Simulation summary

Q: What does r2SCAN give for tungsten at the coincidence-lattice interface between the (111) face of Ir and the (001) face of TiN (most open Ir site, solute density 1/1.02 nm⁻², coincidence cell 16:11, twist 4.3°, ε(TiN) = 3.6%, 0.3%) (remark: not checked against measurements; an idealized interface, with no sites tried inside the TiN)?
A: The E_seg relative to a substitutional site in bulk Ir (negative if bound) is 0.02 eV.

Task: estimate the r2SCAN result for Ta at the Σ5 (310)[001] symmetric tilt grain boundary in fcc Ir (substituting for Ir 2.9 Å from the boundary plane, one solute atom per 0.94 nm²) (remark: this method missed its lab check).
Answer: E_seg relative to a substitutional site in bulk Ir (negative if bound) 0.12 eV

Q: What does PBEsol give for Co at the Ir(111)/β-Si3N4(0001) coincidence interface (1 solute per 1.60 nm², 25:3 surface unit cell match, twist angle 30°, Si3N4 strain 3.2% and 3.2%) (remark: not checked against measurements; an idealized interface, with no sites tried inside the Si3N4)?
A: The impurity segregation energy from substitutional solution in bulk iridium, energetically most favourable site (negative if bound) is -0.35 eV.

Q: What does RPBE give for Si segregated to the coincidence interface between Ir(111) and N-terminated wurtzite AlN(000-1) (1 solute per 0.77 nm², 4:3 surface unit cell match, twist angle 30°, AlN strain 1% and 1%) (remark: not checked against measurements; an idealized interface, with no sites tried inside the AlN)?
A: The impurity segregation energy from substitutional solution in bulk iridium, energetically most favourable site (negative if bound) is -1.11 eV.

Task: estimate the r2SCAN result for Al impurity at the coincidence interface of (111)-oriented Ir and (0001)-oriented Ti (area per solute 1.02 nm², surface cell ratio 16:13, relative rotation 13.9°, residual Ti strain 2.7% / 2.7%) (remark: not checked against measurements; an idealized interface, with no sites tried inside the Ti; the interface's composition is only metastable; a lower structure may exist).
Answer: impurity segregation energy from substitutional solution in bulk iridium, energetically most favourable site (negative if bound) -0.03 eV

Q: What does r2SCAN give for W at the coincidence interface of Ir(111) with Si-terminated 3C-SiC(111) (one solute atom per 0.77 nm², matched at 4:3 surface cells, rotated by 30°, SiC strained by 1.9% and 1.9%) (remark: not checked against measurements; an idealized interface, with no sites tried inside the SiC)?
A: The impurity segregation energy from substitutional solution in bulk iridium, energetically most favourable site (negative if bound) is -0.06 eV.

Q: What does PBEsol give for Co at the coincidence interface between Ir(111) and bcc Ta(110) (area per solute 0.77 nm², surface cell ratio 6:5, relative rotation 19.5°, residual Ta strain 0.8% / -1.3%) (remark: not checked against measurements; an idealized interface, with no sites tried inside the Ta)?
A: The impurity segregation energy from substitutional solution in bulk iridium, energetically most favourable site (negative if bound) is -0.06 eV.